First-principles data

- wurtzite cadmium telluride [P63mc, no. 186], interstitial Te: r2SCAN+rVV10 with HSE06 band edges ZPL energy for electron capture by the +1 charge state 1.24 eV, lattice relaxation energy for electron capture by the +1 charge state 0.22 eV, peak emission energy E_em for electron capture at charge +1 (if radiative) 1.02 eV, PL FWHM (300 K, electron capture, initial charge +1) 0.25 eV
- GeSiSe3 [C2/m, no. 12], P substitutional on Si: r2SCAN+rVV10 with HSE06 band edges ZPL energy for electron capture by the +1 charge state 0.86 eV, lattice relaxation energy for electron capture by the +1 charge state 0.57 eV, mean energy of the phonons coupled to electron capture by a center of charge +1 23 meV, lower bound to the Huang-Rhys S factor for electron capture at a centre in charge state +1 24.6, classical NMP barrier (e⁻ capture, initial charge state +1) 0.03 eV